First-principles data

crystal & space group & system & method & remark & theoretical band gap E$_g$ [eV] \\
\hline
tetragonal Ge$_2$Pb$_3$ZnO$_6$ & P4mm, no. 99 & - & rVV10 & - & 1.17 \\
rhombohedral ZnAs$_2$Te & R3m, no. 160 & +1% biaxial strain parallel to (0001), zero out-of-plane strain & LC-ωPBE & doubtful: the step to a band edge, which was taken from another method's bands, may not hold here & 4.55 \\